Computed values

compound  space group  system  theory  remark  result
Al₂Pd₃  #139  (110) surface, 8.7 Å film  r2SCAN  -  theoretical band gap 0.00 eV
GeSb₂SeTe₃  #160  atomically thin sheet, 1 layer  rev-vdW-DF2  -  E_f -0.08 eV per atom
Ga₃AlN₂P₂  #8  neutral aluminum vacancy defect, 32-atom cell, from the pure elements  r2SCAN  -  E_f 4.35 eV
ordered WS₀.₅Se₁.₅  #10  atomically thin sheet, 2 layers  rev-vdW-DF2  -  CBM depth below vacuum 4.08 eV
ZrN  #194  (101̄0) surface, 11.0 Å film  PET-OMat-S (machine-learned potential)  -  surface energy γ 1.52 J/m²
In₅AlP₆  #6  -  PBE  -  D_calc 4.286 g/cm3; average nearest-neighbor distance 2.509 angstrom; lattice constant a 7.199 angstrom; b-axis lattice constant 4.158 angstrom; length of lattice vector c 10.18 angstrom; β angle of the conventional unit cell 90.00 deg
SrPtIn₂  #63  (001) surface, 16.0 Å film  PBEsol  doubtful: it includes the strain energy of another functional's geometry  surface energy γ 1.10 J/m²
IrAl  -  (110)-oriented slab, about 11 Å thick, with Pt for the outermost Al  LDA (VWN)  doubtful  density of electronic states g(E) within roughly 0.2 eV on either side of the Fermi level 0.555 states/eV per atom
Sn₂BiSb₃Te₈  #6  atomically thin sheet, 2 layers  r2SCAN+rVV10  -  ionization potential (IP) 4.78 eV
ordered Hf₀.₅Ti₀.₅C  #166  magnesium-for-titanium substitution, 1 in 7  PBE  -  density of electronic states g(E) within roughly 0.4 eV on either side of the Fermi level 0.245 states/eV per atom
FeCo₂NiB₂  #42  (110) surface, 5.4 Å film  BLYP  -  E_vac − E_F 4.13 eV
tetragonal SiS₂  -  -  PBE  -  theoretical band gap 3.14 eV
HfZrN₂I₂  #160  atomically thin sheet, 1 layer  optB88-vdW  doubtful  CBM depth below vacuum 4.44 eV
ordered In₀.₈Ga₀.₂P  #44  -  PBEsol  -  electron band mass 0.06 mₑ
Ag2AlGaSe4  I-4  -  PBEsol  -  directional harmonic mean hole mass ⟨1/m_h*⟩⁻¹ 0.214 mₑ; Hill-averaged shear modulus G_H 18.33 GPa; VRH-averaged elastic modulus E 50.02 GPa; frequency of the highest optical mode at Γ in the computed cell 341.6 1/cm; ΔE_mix vs. I4̄2d AgGaSe₂ and I4̄2d AgAlSe₂ 1.470 meV/atom; Poisson's ratio (Hill) 0.364
LuTaO₄  #13  (001) surface, 5.2 Å film  HSE06@PBE  -  CBM depth below vacuum 3.01 eV